Calculated properties

With AM05, we obtain for InAlN2 (P3m1) (+1% biaxial strain in the (0001) plane) a m_e* of 0.14 m0. With RPBE, we obtain for BeMg3S3Se (R3m) a m_e* of 0.25 m0. Calculations on Sc3InN4 (C2/m) (biaxially strained by +0.8% in the (100) plane) with DFT (PBE) yield a m_e* of 0.48 m0. Calculations on AgInS2 (silver indium sulfide) (I4/mcm) with r2SCAN meta-GGA yield a m_e* of 0.14 m0.